First-principles data

Formula, Space group, System, Functional, Remark, Result
trigonal Ta₂MoSe₄Te₂, "P3m1, No. 156", "Cl_Te center (site 2 of 2), site fraction 1/8", r2SCAN+rVV10, "doubtful: the cells may differ in a second way, such as a distortion that only some of them made, so their differences needn't come from the stated change", density of states within about 0.4 eV of the Fermi level 0.519 states/eV per atom
SrGeF6, R-3m, -, PET-MAD-S 1.6 (machine-learned potential), -, shear modulus (Hill average) 25.94 GPa; Young's modulus (Hill average) 68.84 GPa; elastic constant C11 94.32 GPa; elastic constant C12 59.71 GPa; elastic constant C13 36.32 GPa; elastic constant C33 146.1 GPa